{"formula": "thermal ALD of Rh on Rh(111) from Rh(CH2CHCH2)(CO)2, then CH3CH2OH", "case": "doses: 10 Pa for 2 s then 100 Pa for 10 s, with 5 s purges", "xc": "a mean-field microkinetic model on r2SCAN+rVV10//rev-vdW-DF2 (worse than guessing on published processes)", "remark": "this model missed its lab check; the model has no sink for the precursor's carbon, so any that stays limits growth; the slab's lower magnetic state isn't used; no growth of Rh, with solid C favoured; that may be false, as this functional puts deposition too far uphill", "net Rh growth per cycle (200 °C) [atoms/nm²]": 0.074}